First-principles data

GaCl3 in P21/c, at 8 GPa by DD-r²SCANH → computed band gap Eg 5.47 eV
Ti2W10Al3Cu in Fmm2, +4.5% biaxial strain in the (001) plane, other dimensions held by PBEsol → N(E) within ~0.4 eV of EF 0.834 states/eV per atom, E(ε) − E(0) 100.5 meV per atom, avg. in-plane stress (+ = tension) 21.20 GPa
AgCd₅ in I4/mcm, no. 140 by HSE06 → N(E) within ~0.4 eV of EF 0.279 states/eV per atom
Nb₂GeAs₃ in P4̄m2, no. 115 by PBEsol → cell volume per atom 17.0 Å³/atom